Calculated properties

CdZnSn2O6 (R3, no. 146) was studied in HSE06 hybrid DFT, where its calculated electronic band gap equals 3.03 eV.

Cu4Hf3O8 (R-3m, no. 166) was studied in HSE06 hybrid DFT, where its calculated electronic band gap equals 3.23 eV.

Ta8Nb8InSe6S (Cm) was studied in r2SCAN+rVV10, where its calculated electronic band gap equals 0.00 eV.

Within r2SCAN meta-GGA, MgGa3SnP5 (C2221, no. 20) is found to have a calculated electronic band gap of 1.61 eV.